Computed values

| Crystal | Symmetry | Case | Theory | Result |
|---|---|---|---|---|
| InAlAsBi | P2221, no. 17 | in the InAlAsSb lattice | r²SCAN | frequency of the lowest Γ-point optical mode (negative values denote imaginary frequencies) 27.33 1/cm |
| HgCd2S2Te | I-4m2, no. 119 | - | PBEsol | frequency of the lowest Γ-point optical mode (negative values denote imaginary frequencies) 32.96 1/cm |
| LaAcK2Te4 | P2/m, no. 10 | - | r²SCAN | frequency of the lowest Γ-point optical mode (negative values denote imaginary frequencies) 42.15 1/cm; one-third of the trace of the high-frequency dielectric tensor 5.358; n_avg (long-wavelength limit, mean over directions) 2.315 |
| IrCoGe2 | Pmn21, no. 31 | - | r²SCAN | frequency of the lowest Γ-point optical mode (negative values denote imaginary frequencies) 79.03 1/cm |